DFT results

N at the [1-10]-tilt Σ11 (113) symmetric grain boundary in fcc Ir, interstitial occupancy, solute areal density of 1.17×10¹⁴ cm⁻² by PBEsol with spin–orbit coupling + Landauer transport (remark: the same calculation in r2SCAN missed its lab check on pure metals' clean boundaries; may not be converged) -> additional specific resistance due to the solute 0.033 fΩ m², specific resistance (resistance × area) 0.361 fΩ m², average probability of electron reflection 41.2 %, G/A (Landauer) 1.140 ×10¹⁵ S/m²
Co impurity in a Σ3 [1-10](112) symmetric tilt boundary of FCC Cu, dopant on Cu site, 3.19 dopant atoms/nm² by LDA + Landauer transport (remark: the same calculation in r2SCAN missed its lab check on pure metals' clean boundaries; the solute hardly binds there; the solute's site lies off the boundary plane; the functionals differ widely on the added resistance; what a magnetic solute adds depends strongly on the functional; may not be converged) -> additional specific resistance due to the solute 0.252 fΩ m², specific resistance (resistance × area) 0.354 fΩ m², average probability of electron reflection 28.5 %, G/A (Landauer) 0.8069 ×10¹⁵ S/m²
Sn at the Σ7 (321)[-111] symmetric tilt grain boundary in fcc Rh, substituting for Rh, 1.23 solute atoms per nm² by r²SCAN + Landauer transport (remark: this method missed its lab check on pure metals' clean boundaries; may not be converged) -> additional specific resistance due to the solute 0.027 fΩ m², specific resistance (resistance × area) 0.531 fΩ m², average probability of electron reflection 55.1 %, G/A (Landauer) 1.038 ×10¹⁵ S/m²
Ru at the Σ = 5 (310)[001] symmetric tilt grain boundary in bcc W, dopant on W site, 1.26 dopant atoms/nm² by PBEsol + Landauer transport (remark: the same calculation in r2SCAN missed its lab check on pure metals' clean boundaries; may not be converged) -> additional specific resistance due to the solute 0 fΩ m², specific resistance (resistance × area) 1.03 fΩ m², average probability of electron reflection 49.5 %, G/A (Landauer) 0.4808 ×10¹⁵ S/m²
Co substituting for Ni at the Σ3 (111)[1-10] symmetric tilt grain boundary in CsCl-type NiAl, 3.52 solute atoms per nm² by PBEsol + Landauer transport (remark: the same calculation in r2SCAN missed its lab check on pure metals' clean boundaries; what a magnetic solute adds depends strongly on the functional; the functionals differ on the solute's moment; may not be converged; its magnetic state is unsure) -> additional specific resistance due to the solute 0.108 fΩ m², specific resistance (resistance × area) 0.787 fΩ m², average probability of electron reflection 46.0 %, G/A (Landauer) 0.5851 ×10¹⁵ S/m²
Co_Ru at the Σ5(210)[001] STGB in RuAl (CsCl structure), GB solute coverage = 2.51 atoms nm⁻² by r²SCAN + Landauer transport (remark: this method missed its lab check on pure metals' clean boundaries; the functionals differ widely on the added resistance; what a magnetic solute adds depends strongly on the functional; may not be converged; its magnetic state is unsure) -> additional specific resistance due to the solute 0.35 fΩ m², specific resistance (resistance × area) 2.15 fΩ m², average probability of electron reflection 74.3 %, G/A (Landauer) 0.3446 ×10¹⁵ S/m²
interstitial C at the Σ5 (310)[001] symmetric tilt grain boundary in θ-CuAl2, GB solute coverage = 1.1 atoms nm⁻² by r²SCAN + Landauer transport (remark: this method missed its lab check on pure metals' clean boundaries; may include another fault beside the boundary; may not be converged) -> additional specific resistance due to the solute 0.215 fΩ m², specific resistance (resistance × area) 0.717 fΩ m², average probability of electron reflection 39.9 %, G/A (Landauer) 0.5564 ×10¹⁵ S/m²